Computed values

Task: estimate the LC-ωPBE-D3(BJ)/SMD//B3LYP-D4 result for Si-O bond breaking by H2O, with assistance from H2SO4, in the water-solvated Si(OH)3-OSi(OH)3 cluster model of SiO2 (3 further explicit waters, etchant at 1 mol/L, its parts already together, associative path) (remark: this method missed its lab check; in ωB97M-V/SMD it lies below a neighboring minimum, so is no barrier from that side).
Answer: G_rel of the 1st TS (forming Si–O bond, 25 °C, zero at separated reactants) 56.3 kJ/mol

Task: estimate the r2SCAN-D4/SMD//B3LYP-D4 result for the aqueous SiCl3-Cl + F⁻ reaction (Si–Cl scission) (3 further explicit waters, etchant at 1 mol/L, associative path) (remark: this method missed its lab check; in ωB97M-V/SMD it lies below a neighboring minimum, so is no barrier from that side).
Answer: G_rel of the 1st TS (forming Si–F bond, 25 °C, zero at separated reactants) 39.7 kJ/mol

Task: estimate the ωB97M-V/SMD//B3LYP-D4 result for the aqueous cleavage of the Si-O bond of Si(OH)2-O in the ring Si(OH)2O(SiH2O)3 (a cluster model of SiO2) by acid hydrolysis with H3O⁺ (3 further explicit waters, etchant at 1 mol/L, associative path) (remark: this method missed its lab check; in ωB97M-V/SMD it lies below a neighboring minimum, so is no barrier from that side; probably too high, as the hydronium must stay beside the bond).
Answer: G_rel of the 1st TS (forming Si–O bond, 25 °C, zero at separated reactants) 80.3 kJ/mol and TS2 free energy referenced to the free reactants (H-transfer step, T = 25 °C) 86.4 kJ/mol

Q: What does LC-ωPBE-D3(BJ)/SMD//B3LYP-D4 give for the aqueous oxidation of the Ge-Si bond of GeH-Si at a corner of a ten-atom cage cut from silicon and capped with H, as on a (111) face, with Si elsewhere (a cluster model of SiGe) by H2O2 (3 further explicit waters, etchant at 1 mol/L, multistep oxidation) (remark: this method missed its lab check; in ωB97M-V/SMD it lies below a neighboring minimum, so is no barrier from that side)?
A: The G_rel of the 1st TS (Si–O formation with 2-fold H transfer, 25 °C, separated reactants as reference) is 101.5 kJ/mol.

Task: estimate the PBE0-D3(BJ)/SMD//B3LYP-D4 result for the aqueous cleavage of the Si-O bond of SiH-O at a corner of the cage Si4O6, whose other corners bear H (a cluster model of hydrogen silsesquioxane) by H3PO4 (3 further explicit waters, etchant at 1 mol/L, associative path) (remark: this method missed its lab check; in ωB97M-V/SMD it lies below a neighboring minimum, so is no barrier from that side).
Answer: G_rel of the 1st TS (forming Si–O bond, 25 °C, zero at separated reactants) 33.2 kJ/mol

Q: What does ωB97M-V/SMD//B3LYP-D4 give for the combined attack of H3PO4 and H3O⁺ on a Si(OSiH3)F2-OSiH3 cluster representing SiO2 with Si–O bond rupture in aqueous medium (3 further explicit waters, etchant at 1 mol/L, its parts already together, associative path) (remark: this method missed its lab check; in ωB97M-V/SMD it lies below a neighboring minimum, so is no barrier from that side)?
A: The G_rel of the 1st TS (forming Si–O bond, 25 °C, zero at separated reactants) is 52.4 kJ/mol and the TS2 free energy referenced to the free reactants (H-transfer step, T = 25 °C) is 47.3 kJ/mol.

Task: estimate the LC-ωPBE-D3(BJ)/SMD//B3LYP-D4 result for the aqueous cleavage of the Ge-Si bond of Ge(OSiH3)(SiH3)2-SiH3 (a cluster model of SiGe under its native oxide) by F⁻ (3 further explicit waters, etchant at 1 mol/L, associative path) (remark: this method missed its lab check; no saddle was found, so a constrained structure stands in for it).
Answer: G_rel of the 1st TS (forming Ge–F bond, 25 °C, zero at separated reactants) 53.4 kJ/mol

Q: What does r2SCAN-D4/SMD//B3LYP-D4 give for HCl-induced splitting of Sc(OH)F(H2O)-OSc(OH)2(H2O) (Sc2O3 model cluster) at its Sc–O bond under aqueous conditions (3 further explicit waters, etchant at 1 mol/L, its parts already together, a path on which the metal first binds the new group) (remark: this method missed its lab check; the vibrations don't confirm a saddle; includes the metal's uptake of water; the metal may hold too few waters; forms with a further bridge, which can be much lower, were left out)?
A: The G_rel of the 1st TS (forming Sc–Cl bond, 25 °C, zero at separated reactants) is -76.2 kJ/mol.

Task: estimate the DLPNO-CCSD(T)/CBS//B3LYP-D4 plus ωB97M-V/SMD solvation result for the oxidation of the Si-Si bond in the silicon cluster model Si(SiH3)F2-SiH3 by HOCl in aqueous solution (3 further explicit waters, etchant at 1 mol/L, multistep oxidation) (remark: this method missed its lab check; in ωB97M-V/SMD it lies below a neighboring minimum, so is no barrier from that side).
Answer: activation free energy ΔG‡ from the isolated reactants to TS1 at 25 °C (H transfer with formation of the Si-O bond) 38.7 kJ/mol

Task: estimate the LC-ωPBE-D3(BJ)/SMD//B3LYP-D4 result for the aqueous cleavage of the Si-H bond of Si(SiH3)2F-H (a cluster model of silicon) by water (3 further explicit waters, in pure water, associative path) (remark: this method missed its lab check; in ωB97M-V/SMD it lies below a neighboring minimum, so is no barrier from that side).
Answer: G_rel of the 1st TS (Si–O formation with 2-fold H transfer, 25 °C, separated reactants as reference) 59.4 kJ/mol

Q: What does ωB97M-V/SMD//B3LYP-D4 give for the aqueous cleavage of the Si-F bond of SiH2(SiH3)-F (a cluster model of silicon after a halogen's etch) by water (helped by HF) (3 further explicit waters, etchant at 1 mol/L, associative path) (remark: this method missed its lab check; no saddle was found, so a constrained structure stands in for it)?
A: The G_rel of the 1st TS (forming Si–O bond, 25 °C, zero at separated reactants) is 36.9 kJ/mol.

Q: What does ωB97M-V/C-PCM//B3LYP-D4 give for the aqueous cleavage of the Si-N bond of Si(SiH3)(NH2)2-NHSiH3 (a cluster model of silicon-rich nitride) by HF with H3O⁺ (3 further explicit waters, etchant at 1 mol/L, its parts already together, associative path) (remark: this method missed its lab check; in ωB97M-V/SMD it lies below a neighboring minimum, so is no barrier from that side)?
A: The G_rel of the 1st TS (forming Si–F bond, 25 °C, zero at separated reactants) is -24.3 kJ/mol and the free energy of the H-transfer transition state TS3 relative to the isolated reactants at 25 °C is -69.2 kJ/mol.

Q: What does r2SCAN-D4/SMD//B3LYP-D4 give for the reaction of the WO3 model cluster WO2(OH)-OWO2OH with two molecules of HF in water that breaks the W–O bond (3 further explicit waters, etchant at 1 mol/L, its parts already together, a path on which the metal first binds the new group) (remark: this method missed its lab check; in ωB97M-V/SMD it lies below a neighboring minimum, so is no barrier from that side; includes the metal's uptake of water; the metal may hold too few waters; forms with a further bridge, which can be much lower, were left out)?
A: The G_rel of the 1st TS (forming W–F bond, 25 °C, zero at separated reactants) is 0.5 kJ/mol.

Q: What does LC-ωPBE-D3(BJ)/SMD//B3LYP-D4 give for acid hydrolysis of the Si–C bond in the low-k organosilicate cluster model SiF3-CH3 by aqueous H3O⁺ (1 further explicit water, etchant at 1 mol/L, associative path) (remark: this method missed its lab check; no saddle was found, so a constrained structure stands in for it; in ωB97M-V/SMD it lies below a neighboring minimum, so is no barrier from that side; with so few waters the separated reactants lie too high, so the etchant seems too reactive)?
A: The G_rel of the 1st TS (forming Si–O bond, 25 °C, zero at separated reactants) is 79.6 kJ/mol.

Q: What does ωB97M-V/SMD//B3LYP-D4 give for the aqueous cleavage of the P-O bond of [PH(O)2-OCH2CH3]⁻ by OH⁻ (3 further explicit waters, etchant at 1 mol/L, associative path) (remark: this method missed its lab check; in ωB97M-V/SMD it lies below a neighboring minimum, so is no barrier from that side; continuum solvation is poor at so high a charge)?
A: The G_rel of the 1st TS (forming P–O bond, 25 °C, zero at separated reactants) is 115.1 kJ/mol and the ΔG(TS2, P–O cleavage + H transfer) vs. separated reactants at 25 °C is 114.2 kJ/mol.

Q: What does r2SCAN-D4/SMD//B3LYP-D4 give for the aqueous cleavage of the Si-O bond of Si(OSi(OH)3)2(OH)-OSi(OH)3 (a cluster model of SiO2) by water (3 further explicit waters, in pure water, associative path) (remark: this method missed its lab check; in ωB97M-V/SMD it lies below a neighboring minimum, so is no barrier from that side)?
A: The activation free energy ΔG‡ from the isolated reactants to TS1 at 25 °C (H transfer with formation of the Si-O bond) is 58.2 kJ/mol.